When Cl on the C site next to interstitial F in 4H-carborundum (P6$_{3}$mc) (ground-state configuration in each charge state) is calculated with HSE (remark: not checked against measurements), the min eig(P$_{ij}$), elastic dipole tensor, q = +1, E$_{F}$ − E$_{VBM}$ = 0 (positive for expansion) is 22.7 eV, the middle eigenvalue of the elastic dipole tensor, charge state +1, E$_{F}$ at the valence band maximum (positive for lattice expansion) is 27.3 eV and the maximum principal elastic dipole, charge +1, E$_{F}$ − E$_{VBM}$ = 0 (positive for expansion) is 32.3 eV.
We ran HSE on substitutional Sc in diamond cubic elemental silicon (ground-state configuration in each charge state) and found that its lowest principal value of the force dipole tensor at defect charge q = 0 (positive when it dilates the crystal) is 6.8 eV, its middle principal value of the elastic dipole tensor P$_{ij}$ at q = 0 (positive = expands the crystal) is 8.3 eV and its maximum eigenvalue of the elastic dipole tensor P$_{ij}$ for q = 0 (positive = expansive) is 8.3 eV.
When Al on the Hf site next to interstitial Li in monoclinic hafnium dioxide (P2$_{1}$/c) (ground-state configuration in each charge state) is calculated with DD-r2SCAN (remark: the supercell may bias an open shell's anisotropy; not checked against measurements), the min eig(P$_{ij}$), elastic dipole tensor, q = +1, E$_{F}$ − E$_{VBM}$ = 0 (positive for expansion) is -8.0 eV, the middle eigenvalue of the elastic dipole tensor, charge state +1, E$_{F}$ at the valence band maximum (positive for lattice expansion) is -3.1 eV and the maximum principal elastic dipole, charge +1, E$_{F}$ − E$_{VBM}$ = 0 (positive for expansion) is 2.6 eV.
When Ni on the Al site in sapphire (aluminium oxide) (ground-state configuration in each charge state) is calculated with r²SCAN (remark: the supercell may bias an open shell's anisotropy; not checked against measurements), the lowest principal value of the force dipole tensor at defect charge q = 0 (positive when it dilates the crystal) is -1.3 eV, the middle principal value of the elastic dipole tensor P$_{ij}$ at q = 0 (positive = expands the crystal) is 3.7 eV and the maximum eigenvalue of the elastic dipole tensor P$_{ij}$ for q = 0 (positive = expansive) is 4.6 eV.
We ran r²SCAN on Ir on the Al site in wurtzite aluminium nitride (P6$_{3}$mc) (ground-state configuration in each charge state) (remark: not checked against measurements) and found that its min eig(P$_{ij}$), elastic dipole tensor, q = +2, E$_{F}$ − E$_{VBM}$ = 0 (positive for expansion) is 1.9 eV, its middle eigenvalue of the elastic dipole tensor, charge state +2, E$_{F}$ at the valence band maximum (positive for lattice expansion) is 1.9 eV and its maximum principal elastic dipole, charge +2, E$_{F}$ − E$_{VBM}$ = 0 (positive for expansion) is 14.3 eV.
We ran r²SCAN on Al on the Si site in zircon-type hafnium(IV) silicate (ground-state configuration in each charge state) (remark: not checked against measurements) and found that its min eig(P$_{ij}$), elastic dipole tensor, q = -1, E$_{F}$ − E$_{VBM}$ = 0 (positive for expansion) is 5.9 eV, its middle eigenvalue of the elastic dipole tensor, charge state -1, E$_{F}$ at the valence band maximum (positive for lattice expansion) is 5.9 eV and its maximum principal elastic dipole, charge -1, E$_{F}$ − E$_{VBM}$ = 0 (positive for expansion) is 12.9 eV.
We ran DD-r2SCAN on Cu on the Ga site in monoclinic gallia (ground-state configuration in each charge state) (remark: the supercell may bias an open shell's anisotropy; not checked against measurements) and found that its min eig(P$_{ij}$), elastic dipole tensor, q = -1, E$_{F}$ − E$_{VBM}$ = 0 (positive for expansion) is 2.0 eV, its middle eigenvalue of the elastic dipole tensor, charge state -1, E$_{F}$ at the valence band maximum (positive for lattice expansion) is 3.4 eV and its maximum principal elastic dipole, charge -1, E$_{F}$ − E$_{VBM}$ = 0 (positive for expansion) is 6.7 eV.
We ran DD-r2SCAN on C on the O site next to a missing O atom in ordered Hf$_{0.5}$Zr$_{0.5}$O$_{2}$ (Pc) (alloy with ordered site occupancies, energetically preferred defect structure taken separately for each charge) (remark: not checked against measurements) and found that its min eig(P$_{ij}$), elastic dipole tensor, q = +2, E$_{F}$ − E$_{VBM}$ = 0 (positive for expansion) is 1.1 eV, its middle eigenvalue of the elastic dipole tensor, charge state +2, E$_{F}$ at the valence band maximum (positive for lattice expansion) is 5.6 eV and its maximum principal elastic dipole, charge +2, E$_{F}$ − E$_{VBM}$ = 0 (positive for expansion) is 7.6 eV.
We ran GGA-PBEsol on Si on the In site next to a missing In atom in bixbyite indium sesquioxide (minimum-energy geometry along the jump path) (remark: a rival form or path lies close; not checked against measurements) and found that its min eig(P$_{ij}$), elastic dipole tensor, q = -2, E$_{F}$ − E$_{VBM}$ = 0 (positive for expansion) is -10.4 eV, its middle eigenvalue of the elastic dipole tensor, charge state -2, E$_{F}$ at the valence band maximum (positive for lattice expansion) is -1.0 eV and its maximum principal elastic dipole, charge -2, E$_{F}$ − E$_{VBM}$ = 0 (positive for expansion) is 8.6 eV.
We ran HSE on Rh on the Ga site in hexagonal gallium mononitride (ground-state configuration in each charge state) (remark: not checked against measurements) and found that its min eig(P$_{ij}$), elastic dipole tensor, q = -1, E$_{F}$ − E$_{VBM}$ = 0 (positive for expansion) is 6.8 eV, its middle eigenvalue of the elastic dipole tensor, charge state -1, E$_{F}$ at the valence band maximum (positive for lattice expansion) is 6.8 eV and its maximum principal elastic dipole, charge -1, E$_{F}$ − E$_{VBM}$ = 0 (positive for expansion) is 9.6 eV.
When Rh on the Zr site in monoclinic zirconium oxide (ground-state configuration in each charge state) is calculated with r²SCAN (remark: not checked against measurements), the min eig(P$_{ij}$), elastic dipole tensor, q = -1, E$_{F}$ − E$_{VBM}$ = 0 (positive for expansion) is -8.1 eV, the middle eigenvalue of the elastic dipole tensor, charge state -1, E$_{F}$ at the valence band maximum (positive for lattice expansion) is -0.3 eV and the maximum principal elastic dipole, charge -1, E$_{F}$ − E$_{VBM}$ = 0 (positive for expansion) is 4.9 eV.
We ran HSE on C on the Si site next to O on the N site in β-trisilicon tetranitride (P6$_{3}$/m) (ground-state configuration in each charge state) (remark: the supercell may bias an open shell's anisotropy; not checked against measurements) and found that its lowest principal value of the force dipole tensor at defect charge q = 0 (positive when it dilates the crystal) is -18.4 eV, its middle principal value of the elastic dipole tensor P$_{ij}$ at q = 0 (positive = expands the crystal) is -12.5 eV and its maximum eigenvalue of the elastic dipole tensor P$_{ij}$ for q = 0 (positive = expansive) is 3.5 eV.